{"compound": "gaseous Ni(Me-amd)Cl", "system": "Me-amd: N,N'-dimethylacetamidinate", "method": "PBE0-D3(BJ)//ωB97X-D3(BJ)", "remark": "the singlet is spin-contaminated, so the true gap may be twice this", "ΔEST (singlet minus triplet) [kJ/mol]": 36.0}
{"compound": "gaseous Mo(NH2)Cl3", "method": "r2SCAN-D4//ωB97X-D3(BJ)", "remark": "the singlet is spin-contaminated, so the true gap may be twice this", "ΔEST (singlet minus triplet) [kJ/mol]": 35.4}
{"compound": "gaseous Re(SiClF2)Cl4", "method": "PW6B95-D3(BJ)//ωB97X-D3(BJ)", "remark": "the singlet is spin-contaminated, so the true gap may be twice this; strong spin-orbit coupling is left out", "ΔEST (singlet minus triplet) [kJ/mol]": 24.0}
{"compound": "gaseous Mo(SiCl3)I3", "method": "PW6B95-D3(BJ)//ωB97X-D3(BJ)", "remark": "the singlet is spin-contaminated, so the true gap may be twice this", "ΔEST (singlet minus triplet) [kJ/mol]": 30.5}
{"compound": "gaseous Ni(HCOO)(acac)", "system": "acac: acetylacetonate", "method": "r2SCAN-D4//ωB97X-D3(BJ)", "remark": "the singlet is spin-contaminated, so the true gap may be twice this; a ground state's spin is unsure", "ΔEST (singlet minus triplet) [kJ/mol]": -10.7}
{"compound": "gaseous Mo(PH2)Cl3", "method": "PW6B95-D3(BJ)//ωB97X-D3(BJ)", "remark": "the singlet is spin-contaminated, so the true gap may be twice this", "ΔEST (singlet minus triplet) [kJ/mol]": 31.9}